Calculated properties

Task: estimate the scalar-relativistic r²SCAN result for an isolated pair of neutral Be and K atoms (lowest electronic state found).
Answer: HOMO level at 0.3 Å separation -3.10 eV, HOMO level at 0.35 Å separation -3.06 eV, HOMO level at 0.4 Å separation -3.05 eV, HOMO level at 0.45 Å separation -3.09 eV, HOMO level at 0.5 Å separation -3.24 eV and HOMO level at 0.6 Å separation -3.89 eV

Task: estimate the scalar-relativistic r²SCAN result for the isolated neutral Be–B diatomic system (lowest electronic state found).
Answer: HOMO level at 0.25 Å separation -9.04 eV, HOMO level at 0.3 Å separation -9.02 eV, HOMO level at 0.35 Å separation -8.97 eV, HOMO level at 0.4 Å separation -8.87 eV, HOMO level at 0.45 Å separation -8.74 eV and HOMO level at 0.5 Å separation -8.57 eV

Task: estimate the scalar-relativistic r²SCAN result for an isolated pair of neutral F and Os atoms (lowest electronic state found).
Answer: HOMO level at 0.5 Å separation -4.90 eV, HOMO level at 0.6 Å separation -4.37 eV, HOMO level at 0.7 Å separation -3.88 eV, HOMO level at 0.8 Å separation -3.45 eV, HOMO level at 0.9 Å separation -3.16 eV and HOMO level at 1 Å separation -3.01 eV

Q: What does scalar-relativistic r²SCAN give for the isolated neutral Co–Au diatomic system (lowest electronic state found)?
A: The HOMO level at 0.8 Å separation is -4.86 eV, the HOMO level at 0.9 Å separation is -4.70 eV, the HOMO level at 1 Å separation is -4.63 eV, the HOMO level at 1.1 Å separation is -4.37 eV, the HOMO level at 1.2 Å separation is -4.11 eV and the HOMO level at 1.3 Å separation is -3.76 eV.

Q: What does scalar-relativistic r²SCAN give for the isolated neutral Br–In diatomic system (lowest electronic state found)?
A: The HOMO level at 0.7 Å separation is -2.33 eV, the HOMO level at 0.8 Å separation is -2.57 eV, the HOMO level at 0.9 Å separation is -2.90 eV, the HOMO level at 1 Å separation is -3.25 eV, the HOMO level at 1.1 Å separation is -3.56 eV and the HOMO level at 1.2 Å separation is -3.82 eV.

Task: estimate the scalar-relativistic r²SCAN result for the isolated neutral Ar–Ga diatomic system (lowest electronic state found).
Answer: HOMO level at 3 Å separation -3.08 eV and HOMO level at 3.25 Å separation -3.12 eV

Q: What does scalar-relativistic r²SCAN give for the Li–Li pair (neutral atoms, isolated) (lowest electronic state found)?
A: The HOMO level at 0.05 Å separation is -6.80 eV, the HOMO level at 0.07 Å separation is -6.91 eV, the HOMO level at 0.1 Å separation is -7.03 eV, the HOMO level at 0.125 Å separation is -7.46 eV, the HOMO level at 0.15 Å separation is -8.56 eV and the HOMO level at 0.2 Å separation is -7.87 eV.

Q: What does scalar-relativistic r²SCAN give for the isolated neutral Y–Lu diatomic system (lowest electronic state found)?
A: The HOMO level at 2.4 Å separation is -3.16 eV and the HOMO level at 2.6 Å separation is -3.28 eV.